First-principles data

1. Ba3Sb2O8 (R-3m): HSE (remark: the crystal is unstable) energy released on CO2 uptake 2.59 eV per molecule